r2SCAN gives orthorhombic nickel vanadium telluride NiVTe₂ (space group #53) a mean atomic volume of 23.1 A^3/atom.